Calculated properties

| Compound | Space group | System | Theory | Energy relative to the unstrained cell [meV/atom] | Mean in-plane stress, positive in tension [GPa] |
|---|---|---|---|---|---|
| rhombohedral ordered Mg0.5Cd0.5S | R3m | under biaxial strain of +1% in the (0001) plane | PET-OMat-S (machine-learned potential) | 1.554 | 0.969 |